{"formula": "Ta3Cr2", "sg": "I4/mmm", "xc": "SCAN", "DOS near E_F (about ±0.2 eV) [states/eV per atom]": 1.125}
{"formula": "CsK₂TlCl₄", "sg": "P2/m, #10", "xc": "r2SCAN+SOC", "harmonic average of the effective mass of holes over crystal directions [mₑ]": 1.843}
{"formula": "SnPtTe₄", "sg": "Imma, #74", "xc": "DFT-r2SCAN", "DOS near E_F (about ±0.4 eV) [states/eV per atom]": 0.350, "G_VRH [GPa]": 18.54, "Hill Young's modulus E_H [GPa]": 46.19, "Poisson's ratio (Voigt–Reuss–Hill average)": 0.246, "polycrystalline longitudinal sound velocity [km/s]": 2.772, "isotropic aggregate V_S [km/s]": 1.610}
{"formula": "CuNb₂Sb₃", "sg": "P4̄m2, #115", "case": "-0.75% uniaxial strain along [001]", "xc": "rev-vdW-DF2", "DOS near E_F (about ±0.2 eV) [states/eV per atom]": 0.571, "elastic strain energy [meV per atom]": 0.617, "uniaxial stress (tension positive) [GPa]": -1.440}
{"formula": "MgYRhCu", "sg": "F4̄3m, #216", "xc": "DFT-HSE06", "remark": "doubtful: it includes the strain energy of another functional's geometry", "heat of formation [eV atom⁻¹]": -0.50}
{"formula": "Pd₉Mg₂Cd", "sg": "P3̄m1, #164", "xc": "DFT-PBEsol", "mean atomic volume [Å³ per atom]": 15.1}
{"formula": "ordered Hg₀.₅Cd₀.₅Te", "sg": "Cm, #8", "xc": "DFT (LDA)", "theoretical E_g [eV]": 0.00}
{"formula": "MgCuO₂", "sg": "Cmme, #67", "xc": "DFT-PBEsol", "heat of formation [eV atom⁻¹]": -1.71}
{"formula": "Sn2PbO6", "sg": "Cm", "xc": "DFT-r2SCAN", "mean nearest-neighbour (NN) distance of lead for a coordination number of 6 [Å]": 2.171, "mean nearest-neighbour (NN) distance of tin for a coordination number of 6 [Å]": 2.079}
{"formula": "Ti3CoPt2Ge3", "sg": "R32", "xc": "DFT-HSE06", "mean atomic volume [Å³ per atom]": 14.5}
{"formula": "CdSnAsSb", "sg": "R3m, #160", "case": "+4.5% uniaxial strain along [0001]", "xc": "PET-OMat-S (machine-learned potential)", "elastic strain energy [meV per atom]": 9.950, "uniaxial stress (tension positive) [GPa]": 1.991}
{"formula": "Zr₃Ti₃Ge₂P", "sg": "P6̄2m, #189", "xc": "PET-OMat-S (machine-learned potential)", "heat of formation [eV atom⁻¹]": -0.93}